At the PBE level, In2AlN3 (P-3m1) (remark: doubtful) shows a mean electronic relative permittivity of 8.698 and a long-wavelength refractive index (mean over directions) of 2.949.
At the LDA level, a two-dimensional crystal of Ga2Se2Te (remark: doubtful) shows a work function of 5.13 eV.